With an optimally tuned hybrid (PBE-based), we obtain for BCuS₂ (space group No. 122) an optimally tuned αSR of 24.7 % and a second central moment of the Wannier function used in the tuning procedure of 3.59 Å². Calculations on SnTa2O6 (space group Pnma) with an optimally tuned hybrid (PBE-based) yield an optimally tuned αSR of 44.6 % and a second central moment of the Wannier function used in the tuning procedure of 2.05 Å².